Computed values

Be₇O₄N₂ (space group P6₃/mmc, hexagonal) / HSE06 / calculated bandgap 6.06 eV
Ti₄Co₃Pd₉ (space group P3̄m1, trigonal) / r2SCAN / shear modulus G 83 GPa / elastic modulus (E) 218 GPa
Ga₃VO₇ (space group R3m, rhombohedral) / AFQMC on the volume (with the RPA's size correction) / AFQMC bulk modulus 150 GPa / equilibrium volume V0 from auxiliary-field QMC 11.99 Å³/atom / relative change in cell volume on going from DFT to auxiliary-field QMC 1.0 %
InGe₂As (space group I4̄2d, tetragonal) / r2SCAN / calculated bandgap 0.00 eV
ScMoO₂ (space group P1̄, triclinic) / r2SCAN / density ρ 5.61 g/cm³ / signed distance to the hull of all other phases (positive above) 97 meV atom⁻¹ / atomization energy per atom 6.54 eV per atom / D(EF) 0.18 per eV per atom
L12 NbRh₃ / r2SCAN / magnetic moment per atom 0.00 μB/atom
Zn₅N₃ (space group P6₃/mmc, hexagonal) / r2SCAN / magnetic moment per atom 0.00 μB/atom
Mg₅NiPdO₈ (space group Immm, orthorhombic) / HSE06 / maximum atomic magnetic moment μ_max 1.68 Bohr magnetons / saturation magnetisation μ_0M_s 0.00 T / lowest energy among non-FM spin configurations, referenced to FM -43.5 meV per magnetic atom
MoGe₂P₆ (space group P1̄, triclinic) / r2SCAN+rVV10 / heat of formation -0.09 eV per atom
Hf₂VAu (space group P4/nmm, tetragonal) / r2SCAN / heat of formation -0.30 eV per atom
U₂Co₃Al (space group R3̄m, rhombohedral) / r2SCAN / maximum atomic magnetic moment μ_max 1.09 Bohr magnetons / saturation magnetisation μ_0M_s 0.40 T / Fermi-level spin polarization magnitude 46 % / lowest energy among non-FM spin configurations, referenced to FM 11 meV per magnetic atom
Ag2BeSiO4 (space group I-4) / r2SCAN / heat of formation -1.94 eV per atom
CaTi(BO₃)₂ (space group R3̄, rhombohedral) / AFQMC on cohesion (with the RPA's size correction) / auxiliary-field QMC cohesive energy E_coh 6.55 eV per atom / ratio of the correlation contribution to the total cohesive energy 31 %
ScSiO3 (space group Fd-3m) / r2SCAN / heat of formation -3.02 eV per atom
V₂NiPtSi₂ (space group Pmn2₁, orthorhombic), (120) surface plane / r2SCAN / specific surface energy 1.99 J m-2
Ba4CuInBi4 (space group P21/c) / r2SCAN / heat of formation -0.89 eV per atom
Ti₆NbGa (space group Amm2, orthorhombic) / PBEsol / average volume per atom 16.4 Å³/atom
GaAl2V3O12 (space group P-1) / HSE06 / calculated bandgap 4.86 eV
Ba₂AgTaO₅ (space group I4/mmm, tetragonal) / r2SCAN / average volume per atom 16.6 Å³/atom
Mg₇VO₈ (space group R3̄m, rhombohedral) / r2SCAN+U / heat of formation -2.93 eV per atom
TaMo₂C₂ (space group P3̄m1, trigonal) / r2SCAN / heat of formation -0.35 eV per atom
S (space group Pnnm), (111) surface / r2SCAN+D4 / specific surface energy 0.12 J m-2
Ba11Fe6O8(AsO4)8 (space group C2) / r2SCAN / maximum atomic magnetic moment μ_max 3.48 Bohr magnetons / saturation magnetisation μ_0M_s 0.00 T / lowest energy among non-FM spin configurations, referenced to FM -367 meV per magnetic atom
Mg₃Ru₂In₅ (space group Cmme, orthorhombic) / r2SCAN / heat of formation -0.15 eV per atom
SmScRu₂Si₂ (space group P4/nmm, tetragonal) / r2SCAN / shear modulus G 51.5 GPa / elastic modulus (E) 133 GPa
ThCr₂Si₂ (space group I4/mmm, tetragonal) / r2SCAN / density ρ 7.25 g/cm³ / signed distance to the hull of all other phases (positive above) -167 meV atom⁻¹ / atomization energy per atom 5.02 eV per atom / D(EF) 0.33 per eV per atom; vs measured: density = 7.53 g/cm³ (ThCr2Si2 type, X-ray density, X-ray diffraction)
SnSF₂ (space group P2₁/m, monoclinic) / r2SCAN+rVV10 / average volume per atom 17.5 Å³/atom
Li₂AgSiO₄ (space group C2/c, monoclinic) / r2SCAN / density ρ 4.00 g/cm³ / signed distance to the hull of all other phases (positive above) 33 meV atom⁻¹ / atomization energy per atom 4.81 eV per atom
Cs₆CaSn₈ (space group Pa3̄, cubic) / HSEsol / magnetic moment per atom 0.00 μB/atom
Ni2Pd3 (space group P-3m1), (0001) surface / r2SCAN / specific surface energy 1.22 J m-2
RaRhCuH₆ (space group P6̄m2, hexagonal) / r2SCAN / magnetic moment per atom 0.00 μB/atom
CaSc2SiSe6 (space group P-1) / r2SCAN+rVV10 / heat of formation -1.55 eV per atom